BeZnP4 [P41] by the study of doping limits (r²SCAN, against HSE06's band edges) → p-type doping limit above the valence-band top -0.40 eV, n-type doping limit below the conduction-band bottom -0.51 eV, higher doping limit -0.40 eV